We ran DFT-PBEsol on a (001)-oriented V$_{4}$MgS$_{8}$ surface in F$\bar{4}$3m (14.6 Å thin film) and found that its E$_{vac}$ − E$_{F}$ is 5.5 eV.

When a (0001)-oriented GaCu$_{3}$Au$_{3}$ surface in P6$_{3}$/m (11.2 Å thin film) is calculated with vdW-DF-cx, the E$_{vac}$ − E$_{F}$ is 5.0 eV.

We ran HISS on a (100)-oriented FeScSi surface in I4/mmm (7.7 Å thin film) (remark: doubtful) and found that its E$_{vac}$ − E$_{F}$ is 4.2 eV.

When a (100)-oriented ZnScMg$_{2}$ surface in I4/mmm (6.8 Å thin film) is calculated with DFT-PBEsol, the E$_{vac}$ − E$_{F}$ is 3.7 eV.

We ran BEEF-vdW on a (10$\bar{1}$0)-oriented CaAs surface in P$\bar{6}$2m (18.0 Å thin film) and found that its E$_{vac}$ − E$_{F}$ is 3.4 eV.

When a 2D form of MnPSe$_{4}$ in C2/m (1-layer-thick film) is calculated with GAM, the E$_{vac}$ − E$_{F}$ is 5.0 eV.

We ran r²SCAN+SOC on a (10$\bar{1}$0)-oriented Zr$_{8}$Sc surface in P6/mmm (7.4 Å thin film) and found that its E$_{vac}$ − E$_{F}$ is 4.2 eV.

When the (11-20) surface of Y3PdAg2 in P-3m1 (7.5 Å film) is calculated with HSEsol, the E$_{vac}$ − E$_{F}$ is 3.2 eV.

We ran DFT-PBEsol on a (10$\bar{1}$0)-oriented Pt$_{5}$W surface in R32 (8.3 Å thin film) and found that its E$_{vac}$ − E$_{F}$ is 5.1 eV.

We ran DFT-r2SCAN on a (100)-oriented MoTaSi surface in Pnma (10.2 Å thin film) and found that its E$_{vac}$ − E$_{F}$ is 3.5 eV.

We ran DFT-HSE06 on a (101)-oriented RhMo$_{2}$V$_{3}$ surface in P4/mmm (8.6 Å thin film) and found that its E$_{vac}$ − E$_{F}$ is 3.6 eV.

When a (010)-oriented Co$_{2}$La$_{2}$Ge$_{2}$N surface in C2/m (9.8 Å thin film) is calculated with DFT-HSE06, the E$_{vac}$ − E$_{F}$ is 3.6 eV.

We ran optB88-vdW on a (10$\bar{1}$0)-oriented Rh$_{3}$IrMg$_{4}$ surface in R$\bar{3}$m (3.8 Å thin film) and found that its E$_{vac}$ − E$_{F}$ is 3.3 eV.

When a (110)-oriented film of AlCe (roughly 9 angstroms thick) is calculated with rVV10, the E$_{vac}$ − E$_{F}$ is 3.1 eV.

We ran DFT-PBEsol on a (101)-oriented Zn$_{4}$PtY$_{5}$ surface in P4/mmm (6.9 Å thin film) and found that its E$_{vac}$ − E$_{F}$ is 3.4 eV.

When a (110)-oriented Al$_{2}$MoW surface in P4mm (9.1 Å thin film) is calculated with r²SCAN+rVV10, the E$_{vac}$ − E$_{F}$ is 4.6 eV.